DFT results

According to r²SCAN, orthorhombic CrDyO3 has a mean spins with what they induce (Cr) of 2.93 μB.

According to r2SCAN+U, monoclinic Na2Mn(SeO4)2·2H2O (P21/c, No. 14) has a mean spins with what they induce (Mn) of 5 μB.

According to r2SCAN+U, rhombohedral C2FeO6Tl (R-3, No. 148) has a mean spins with what they induce (Fe) of 5 μB.

According to r2SCAN+U, FePO4·2H2O (P21/c) has a mean spins with what they induce (Fe) of 5 μB.

At the r²SCAN level, tetragonal Mg14NiO16Sr (P4/mmm, No. 123) shows a mean spins with what they induce (Ni) of 1.94 μB.

According to r²SCAN, Sr3Rh2O9 (R-3c) has a mean spins with what they induce (Rh) of 2.63 μB.

According to r2SCAN+U, orthorhombic NiO4S (Cmcm, No. 63) has a mean spins with what they induce (Ni) of 2 μB.

At the r²SCAN level, tetragonal Mg2MoO4 (P4122, No. 91) shows a mean spins with what they induce (Mo) of 1.74 μB.